LAK on r2SCAN geometries predicts that 4H-SiC:Mn (P63mc, [Mn] = 3.0×10²¹ cm⁻³, 6.25% of C sites) (periodic array of neutral dopants, hexagonal site beside 4 Si, at the undoped r2SCAN lattice, site symmetry m, no SOC) (remark: not checked against measurements; another form is close in energy, and other methods may prefer it) has a computed band-centre energy of the second-lowest majority-spin gap-state band, referenced to the VBM of 1.10 eV, a computed onset of the second-lowest majority-spin impurity band in the band gap above the VBM of 0.77 eV, a computed E_top − E_VBM of the second-lowest majority-spin impurity band in the gap of 1.37 eV, a fractional occupancy of the second-lowest impurity band in the band gap, majority spin of 100 %, a share on Mn of the second-lowest majority-spin impurity band in the gap of 80 % and a fraction of the second-lowest majority-spin in-gap impurity band localized on the neighbors of Mn of 6 %.
LAK on r2SCAN geometries gives heavily carbon-doped InAlP2 (P-4m2) with 12.5% aluminum-site substitution (1.4×10²¹ cm⁻³) (ordered alloy host, neutral dopants in a periodic supercell, lattice fixed at undoped r2SCAN values, Cs site, without spin-orbit coupling) (remark: not checked against measurements; another form is close in energy, and other methods may prefer it; the valence band edge is ill-defined) a computed band-centre energy of the second-lowest majority-spin gap-state band, referenced to the VBM of 2.06 eV, a computed onset of the second-lowest majority-spin impurity band in the band gap above the VBM of 1.71 eV, a computed E_top − E_VBM of the second-lowest majority-spin impurity band in the gap of 2.26 eV, a fractional occupancy of the second-lowest impurity band in the band gap, majority spin of 0.0 %, a share on C of the second-lowest majority-spin impurity band in the gap of 13 % and a fraction of the second-lowest majority-spin in-gap impurity band localized on the neighbors of C of 30 %.